First-principles data

Compound  System  Functional  Remark  Energy cost of straining the stress-free cell [meV per formula unit]  Average in-plane normal stress (positive in tension) [GPa]
rutile modification of TiO2  epitaxial (111) film, 0% in-plane biaxial strain, P42/mnm symmetry  r2SCAN+rVV10  not checked against measurements  0.0  0.0